Computed values

Q: What does DFT-HSE06 give for Mn_Ge in diamond-cubic germanium (at the measured lattice, charge -1, spin 2, about Cs symmetry, nucleus: Ge with 4 Ge at 2.42 to 2.46 Å, 4.06 Å from the atom with the most spin, mean of 2 alike) (remark: the isotropic part lacks core polarization)?
A: The isotropic ⁷³Ge hyperfine constant is -2.84 MHz and the ⁷³Ge anisotropic hf coupling A_aniso (A∥ = A_iso + 2A_aniso) is -0.21 MHz.